m-HfO2, Nb–Sn defect pair (Nb_Hf–Sn_Hf), charge -2, spin 1/2, about C1 symmetry, nucleus: Nb with 7 O at 1.95 to 2.28 Å, part of the defect and with the most spin by DD-PBE0 on HSE06 geometries → net unpaired spin inside the atomic Voronoi polyhedron 0.760 electrons